{"formula": "beta-boric oxide", "sg": "Cmc2₁, orthorhombic", "case": "temperature: 1200", "xc": "PET-MAD corrected by r2SCAN, by classical dynamics at 300 K", "αL(300 K) from MD with a DFT-corrected MLIP [ppm/°C]": 8.6}